PET-MAD-S 1.6 (machine-learned potential) run on In1 N2 Sc3 Zn2 (space group Amm2, no. 38) finished: max. Γ phonon freq. (computed cell) = 539.0 cm^-1
MACE-MPA-0 (machine-learned potential) run on Br4 O2 Pu1 Rb2 (space group C2/m, no. 12) finished: max. Γ phonon freq. (computed cell) = 986.2 cm^-1
PET-OMat-S (machine-learned potential) run on Mo1 Nb3 Ni1 Ti1 (space group I4/mmm, no. 139) finished: max. Γ phonon freq. (computed cell) = 254.4 cm^-1
SevenNet-l3i5 (machine-learned potential) run on La1 Nb2 O8 Y1 (space group I-4, no. 82) finished: max. Γ phonon freq. (computed cell) = 767.1 cm^-1
MACE-MPA-0 (machine-learned potential) run on Ru2Pt2CuAgAl12 (space group I4mm) finished: max. Γ phonon freq. (computed cell) = 387.1 cm^-1
rVV10 run on Al2 B1 N3 (space group Amm2, no. 38) finished: max. Γ phonon freq. (computed cell) = 1138 cm^-1
MACE-MPA-0 (machine-learned potential) run on Nb1 O8 Ta2 Ti1 (space group Pmm2, no. 25) (remark: doubtful: it relaxed to a cell whose proportions differ from the given one's by over 8%) finished: max. Γ phonon freq. (computed cell) = 692.4 cm^-1
PBEsol run on In2 Nb3 Rh4 V1 (space group Amm2, no. 38) finished: max. Γ phonon freq. (computed cell) = 271.5 cm^-1, energy relative to the composition-weighted average of V2Rh2In and Nb2Rh2In in their I4/mmm forms = 21.88 meV per atom
rVV10 run on C14N2H6SeS (space group P1) finished: max. Γ phonon freq. (computed cell) = 3130 cm^-1, energy relative to the composition-weighted average of C7NH3S and C7NH3Se in their P1 forms = 0.385 meV per atom
PET-OMat-S (machine-learned potential) run on Ag3 Ca2 Y4 (space group Amm2, no. 38) finished: max. Γ phonon freq. (computed cell) = 210.6 cm^-1, energy relative to the composition-weighted average of Ca2Ag and Y2Ag in their P-62m forms = 68.66 meV per atom
SevenNet-l3i5 (machine-learned potential) run on Co3 Nb4 Rh1 (space group Fmm2, no. 42) finished: max. Γ phonon freq. (computed cell) = 208.3 cm^-1
PET-MAD-S 1.6 (machine-learned potential) run on AgBC4P4 (space group P-43m) finished: max. Γ phonon freq. (computed cell) = 1535 cm^-1
MACE-MPA-0 (machine-learned potential) run on Bi1 Ca2 K1 O5 (space group Immm, no. 71) finished: max. Γ phonon freq. (computed cell) = 629.8 cm^-1
PBEsol run on CaMgMo2O8 (space group P422) finished: max. Γ phonon freq. (computed cell) = 853.3 cm^-1
PET-MAD-S 1.6 (machine-learned potential) run on Br2 Cl2 Cs2 F2 Ge1 (space group Fmmm, no. 69) finished: max. Γ phonon freq. (computed cell) = 573.9 cm^-1
PET-OMAD-S (machine-learned potential) run on BiSb3W2O12 (space group Cm) finished: max. Γ phonon freq. (computed cell) = 913.1 cm^-1